Calculated properties

SnSe2, 2D slab, strained +1.2% along both in-plane axes / PBE / lowest zone-center optical phonon frequency (negative if imaginary) 103.2 cm⁻¹
PdMg2 (space group Fm-3m) / PET-MAD-S 1.6 (machine-learned potential) / lowest zone-center optical phonon frequency (negative if imaginary) 181.4 cm⁻¹
cubic Ru2Th (space group Fd-3m, cubic) / r²SCAN / lowest zone-center optical phonon frequency (negative if imaginary) 19.15 cm⁻¹
rhombohedral NiMn2CoFe4 (space group R3m, rhombohedral) / MACE-MPA-0 (machine-learned potential) / lowest zone-center optical phonon frequency (negative if imaginary) 120.0 cm⁻¹
tetragonal Ru2ThGe2 (space group I4/mmm, tetragonal), under uniaxial strain of -0.8% in the [110] direction / r²SCAN / lowest zone-center optical phonon frequency (negative if imaginary) 88.11 cm⁻¹
La2TiGaO6 (space group P4/mmm) / PET-OMat-S (machine-learned potential) / lowest zone-center optical phonon frequency (negative if imaginary) -25.92 cm⁻¹
tetragonal SnSi2Ge3 (space group I-4m2, tetragonal), +1.5% biaxial strain parallel to (001), zero out-of-plane strain / PBE / lowest zone-center optical phonon frequency (negative if imaginary) 65.08 cm⁻¹
tetragonal ScLaCdO4 (space group I4mm, tetragonal) / CHGNet 0.3.0 (machine-learned potential) / lowest zone-center optical phonon frequency (negative if imaginary) -197.7 cm⁻¹
cubic Ba2PSbO6 (space group Fm-3m, cubic) / MACE-MPA-0 (machine-learned potential) / lowest zone-center optical phonon frequency (negative if imaginary) -190.8 cm⁻¹
tetragonal NbTaK2O6 (space group P4/mmm, tetragonal), under uniaxial strain of -1.2% in the [001] direction / PBE / lowest zone-center optical phonon frequency (negative if imaginary) -223.7 cm⁻¹
cubic Ga2Ca (space group Fd-3m, cubic) / PBEsol / lowest zone-center optical phonon frequency (negative if imaginary) 96.36 cm⁻¹
zinc-blende SiGe, -2.25% (001) biaxial strain / GFN1-xTB (tight binding) / lowest zone-center optical phonon frequency (negative if imaginary) 344.7 cm⁻¹
GaN, +3.6% (0001) biaxial strain / GFN1-xTB (tight binding) / lowest zone-center optical phonon frequency (negative if imaginary) 94.73 cm⁻¹
HfSiO4 (space group P-6m2), -3% biaxial strain in the (0001) plane / PBEsol / lowest zone-center optical phonon frequency (negative if imaginary) -103.1 cm⁻¹ / orientationally averaged electronic relative permittivity εr,∞ 2.251 / static refractive index n(0) averaged over directions 1.500 / birefringence (ne − no) 0.022 [expt.: unstrained HfSiO4 (phase not stated): electronic permittivity = 3.8]
trigonal Sc3C2Br (space group P-3m1, trigonal) / PBEsol / lowest zone-center optical phonon frequency (negative if imaginary) 82.11 cm⁻¹
trigonal In3PAsSb (space group P3m1, trigonal) / PBEsol / lowest zone-center optical phonon frequency (negative if imaginary) 30.27 cm⁻¹
trigonal Zn6SeS2Te3 (space group P31m, trigonal), +1.6% (0001) biaxial strain / Stillinger-Weber (force field) / lowest zone-center optical phonon frequency (negative if imaginary) 80.74 cm⁻¹
hexagonal BiCa3PAs2 (space group P-6m2, hexagonal) / MACE-MPA-0 (machine-learned potential) / lowest zone-center optical phonon frequency (negative if imaginary) 53.87 cm⁻¹
monoclinic WTaTiN3 (space group Pm, monoclinic) / MACE-MPA-0 (machine-learned potential) / lowest zone-center optical phonon frequency (negative if imaginary) 103.7 cm⁻¹
tetragonal VTaK2O6 (space group P4/mmm, tetragonal) / PET-MAD-S 1.6 (machine-learned potential) / lowest zone-center optical phonon frequency (negative if imaginary) -532.9 cm⁻¹
tetragonal Au2Mn (space group I4/mmm, tetragonal) / CHGNet 0.3.0 (machine-learned potential) / lowest zone-center optical phonon frequency (negative if imaginary) 61.43 cm⁻¹
cubic NiTaSi (space group F-43m, cubic) / SevenNet-0 (machine-learned potential) / lowest zone-center optical phonon frequency (negative if imaginary) 227.6 cm⁻¹
rhombohedral La2CH (space group R-3m, rhombohedral) / SevenNet-l3i5 (machine-learned potential) / lowest zone-center optical phonon frequency (negative if imaginary) 82.43 cm⁻¹
TaS2, 2D slab / PBE / lowest zone-center optical phonon frequency (negative if imaginary) 213.8 cm⁻¹